YCuAl2 (Cmcm) by vdW-DF-cx (remark: doubtful: it includes the strain energy of another functional's geometry) → E_f -0.47 eV per atom